Computed values

Ni(O2)2F2 [Pca21], (010) surface, ending in half a plane of O over O, F, Ni, O, OF, OF, O, Ni, F, O, 2 O and O, from the bulk band edges / r2SCAN+rVV10 / electron affinity: 5.61 eV